We ran GFN1-xTB (tight binding) on InGaAl4P6 (space group C222, #21) (under uniaxial strain of -1.5% in the [010] direction) and found that its E_strained − E_unstrained is 0.943 meV atom⁻¹ and its σ (uniaxial, tension positive) is -0.884 GPa.
We ran PBE on YLuSi2O7 (space group C2) (+0.75% uniaxial strain along [010]) and found that its E_strained − E_unstrained is 0.262 meV atom⁻¹ and its σ (uniaxial, tension positive) is 0.858 GPa.
When ScGaO3 (space group R32) (-1% biaxial strain in the (0001) plane) is calculated with PBE, the E_strained − E_unstrained is 2.710 meV atom⁻¹ and the ⟨σ∥⟩ (tension positive) is -3.704 GPa.
We ran SevenNet-0 (machine-learned potential) on PtNiAgCu5 (space group Pmm2) (+0.75% uniaxial strain along [001]) and found that its E_strained − E_unstrained is 0.190 meV atom⁻¹ and its σ (uniaxial, tension positive) is 0.640 GPa.
When 15R-ZnS (space group R3m) (+1% uniaxial strain along [1-100], other dimensions held) is calculated with Stillinger-Weber (force field), the E_strained − E_unstrained is 0.630 meV atom⁻¹ and the σ (uniaxial, tension positive) is 0.993 GPa.
We ran GFN1-xTB (tight binding) on Co2NiSi6 (space group Immm, #71) (ε = +1.5% along [001], all other strain components zero) and found that its E_strained − E_unstrained is 2.014 meV atom⁻¹ and its σ (uniaxial, tension positive) is 2.770 GPa.
When WMoRu2Co4 (space group Amm2, #38) (ε_biax = +3% in the (001) plane, all other strains zero) is calculated with PET-OMat-S (machine-learned potential), the E_strained − E_unstrained is 39.39 meV atom⁻¹ and the ⟨σ∥⟩ (tension positive) is 15.73 GPa.
We ran Tersoff (force field) on high quartz (silicon dioxide) (ε = -4.5% along [1-100], all other strain components zero) and found that its E_strained − E_unstrained is 13.63 meV atom⁻¹ and its σ (uniaxial, tension positive) is -6.744 GPa.
When M'-yttrium tantalate (space group P2/c, #13) (ε = +2% along [001], all other strain components zero) is calculated with PBEsol, the E_strained − E_unstrained is 4.232 meV atom⁻¹ and the σ (uniaxial, tension positive) is 5.946 GPa.
When Sr2TiCoO6 (space group P4/mmm, #123) (under uniaxial strain of +1.5% in the [001] direction) is calculated with PBEsol (remark: doubtful), the E_strained − E_unstrained is 1.521 meV atom⁻¹.
When zinc blende gallium(III) arsenide (space group F-43m, #216) (biaxially strained by -1% in the (001) plane) is calculated with MACE-MPA-0 (machine-learned potential), the E_strained − E_unstrained is 1.313 meV atom⁻¹ and the ⟨σ∥⟩ (tension positive) is -0.897 GPa.
We ran LDA on HfSSe (space group P3m1, #156) (under uniaxial strain of -0.75% in the [1-100] direction) and found that its E_strained − E_unstrained is 0.649 meV atom⁻¹ and its σ (uniaxial, tension positive) is -1.000 GPa.
We ran PET-MAD-S 1.6 (machine-learned potential) on Ga5InN6 (space group P3m1, #156) (ε_biax = +1% in the (0001) plane, all other strains zero) and found that its E_strained − E_unstrained is 3.221 meV atom⁻¹ and its ⟨σ∥⟩ (tension positive) is 4.161 GPa.
We ran r2SCAN on a 2D sheet of titanium dibromide (uniaxially strained by +1.2% along a shortest lattice vector) and found that its E_strained − E_unstrained is 0.899 meV atom⁻¹ and its uniaxial membrane stress (negative in compression) is 0.803 N/m.
When Sr2HfTiO6 (space group P4/mmm, #123) (ε = +1% along [100], all other strain components zero) is calculated with PBEsol, the E_strained − E_unstrained is 1.138 meV atom⁻¹ and the σ (uniaxial, tension positive) is 3.110 GPa.
When a sheet of Re2Se3S (-0.75% biaxial strain in its plane) is calculated with PBEsol, the E_strained − E_unstrained is 2.286 meV atom⁻¹ and the mean in-plane stress (σxx + σyy)/2 (negative in compression) is -1.343 N/m.
When PtNi5 (space group P2/m, #10) (ε = +2.25% along [010], all other strain components zero) is calculated with MACE-MPA-0 (machine-learned potential), the E_strained − E_unstrained is 6.352 meV atom⁻¹ and the σ (uniaxial, tension positive) is 7.292 GPa.
When Mn3PtN (space group R-3m, #166) (biaxially strained by +3% in the (10-10) plane) is calculated with PBEsol (remark: doubtful), the E_strained − E_unstrained is 15.24 meV atom⁻¹.
When GeSi5N8 (space group Pm, #6) (biaxially strained by +1% in the (001) plane) is calculated with MACE-MPA-0+D3(BJ) (machine-learned potential), the E_strained − E_unstrained is 2.898 meV atom⁻¹ and the ⟨σ∥⟩ (tension positive) is 4.270 GPa.
When epsilon-iron (biaxially strained by +1% in the (0001) plane) is calculated with MEAM (force field), the E_strained − E_unstrained is 2.007 meV atom⁻¹ and the ⟨σ∥⟩ (tension positive) is 2.642 GPa.
We ran MACE-MPA-0 (machine-learned potential) on CoAg3 (space group P-6m2, #187) (biaxially strained by -1% in the (0001) plane) and found that its E_strained − E_unstrained is 2.302 meV atom⁻¹ and its ⟨σ∥⟩ (tension positive) is -2.322 GPa.
We ran vdW-DF-cx on MgZnO2 (space group P4/mmm, #123) (biaxially strained by +3% in the (001) plane) and found that its E_strained − E_unstrained is 15.32 meV atom⁻¹ and its ⟨σ∥⟩ (tension positive) is 7.916 GPa.
When a 2D sheet of NbSSe (biaxially strained in plane by -1%) is calculated with PET-OMAD-S (machine-learned potential), the E_strained − E_unstrained is 2.148 meV atom⁻¹ and the mean in-plane stress (σxx + σyy)/2 (negative in compression) is -1.068 N/m.
When PbSe (space group Cmcm) (+1.2% uniaxial strain along [100]) is calculated with GFN1-xTB (tight binding) (remark: doubtful: it relaxed to a cell whose proportions differ from the given one's by over 8%), the E_strained − E_unstrained is 0.706 meV atom⁻¹ and the σ (uniaxial, tension positive) is 0.753 GPa.